Calculated properties

Within GGA-PBEsol, Ga₄B₈GeP₁₁ (space group No. 156) is found to have a theoretical gap between filled and empty levels of 0.000 eV.